First-principles data

r²SCAN gives KLu2F7 [Cmmm] a static ε$_r$ of 11.1.